rhombohedral Ba2NF(0001) on cubic CeO2(111); r2SCAN+rVV10 with HSE06 band edges; valence offset (film less substrate): 2.25 eV; conduction offset (film less substrate): 0.61 eV